{"formula": "SnAs2Se4", "sg": "Cmcm, No. 63", "xc": "r2SCAN shifted to the HSE06 gap", "n (E ∥ a, λ = 589 nm)": 4.62, "n (E ∥ b, λ = 589 nm)": 4.99, "c-axis refractive index at 589 nm": 5.49}
{"formula": "GaHfSbO6", "sg": "P4_2nm, No. 102", "xc": "r2SCAN shifted to the HSE06 gap", "ordinary index no at 589 nm (E ⊥ c)": 1.96, "c-axis refractive index at 589 nm": 2.06}